Q: What does B2GP-PLYP-D3(BJ)//ωB97X-D3(BJ) give for the gas-phase dissociation GaCpMe2 → GaCpMe + CH3 (remark: not checked against measurements)?
A: The BDE at 0 K is 3.11 eV.